GGA-PBEsol run on Ti3C2N in I4/mmm, on the lattice of Zr3C2N finished: resistivity times mean free path, ρλ (along c) = 13.57 10⁻¹⁶ Ω m²
GGA-PBEsol run on ScNbSn in #129, on the lattice of ScNbGe finished: resistivity times mean free path, ρλ (along c) = 12.69 10⁻¹⁶ Ω m²
GGA-PBEsol run on SrPdGa₃ in #107, on the lattice of SrPdAl3 finished: resistivity times mean free path, ρλ (along c) = 15.42 10⁻¹⁶ Ω m²
r2SCAN meta-GGA run on Ta5Zn in P-62m finished: resistivity times mean free path, ρλ (along c) = 9.223 10⁻¹⁶ Ω m²
r2SCAN meta-GGA run on SrMgCu2Si2 in P-3m1 finished: resistivity times mean free path, ρλ (along c) = 17.67 10⁻¹⁶ Ω m²
r2SCAN meta-GGA run on TaMoN in #129 finished: resistivity times mean free path, ρλ (along c) = 83.68 10⁻¹⁶ Ω m²
r2SCAN meta-GGA run on Pt₃Li₂ in #164, on the lattice of Pt3Ag2 finished: resistivity times mean free path, ρλ (along c) = 444.8 10⁻¹⁶ Ω m²
GGA-PBEsol run on AlB2-type HfB2 in P6/mmm finished: resistivity times mean free path, ρλ (along c) = 23.92 10⁻¹⁶ Ω m²
r2SCAN meta-GGA run on BaCaZn in #123 finished: resistivity times mean free path, ρλ (along c) = 28.89 10⁻¹⁶ Ω m²
r2SCAN meta-GGA run on CaPt₂GaGe in #107 finished: resistivity times mean free path, ρλ (along c) = 17.89 10⁻¹⁶ Ω m²
r2SCAN meta-GGA run on V₂In in #139, +3% uniaxial strain along [001], other dimensions held (remark: doubtful: two programs disagree under PBEsol) finished: resistivity times mean free path, ρλ (along c) = 53.33 10⁻¹⁶ Ω m²
r2SCAN meta-GGA run on Ba₂NiAgAs₂ in #187 (remark: doubtful: two programs disagree under PBEsol) finished: resistivity times mean free path, ρλ (along c) = 6550 10⁻¹⁶ Ω m²
GGA-PBEsol run on Mg₂AuAl₃ in #166 (remark: doubtful) finished: resistivity times mean free path, ρλ (along c) = 10.54 10⁻¹⁶ Ω m²
GGA-PBEsol run on Rh₅Pt in #123 finished: resistivity times mean free path, ρλ (along c) = 4.111 10⁻¹⁶ Ω m²
WC run on InSc in #123 finished: resistivity times mean free path, ρλ (along c) = 13.62 10⁻¹⁶ Ω m²
r2SCAN meta-GGA run on LaNi₂P₂ in #139, at 5 GPa finished: resistivity times mean free path, ρλ (along c) = 12.51 10⁻¹⁶ Ω m²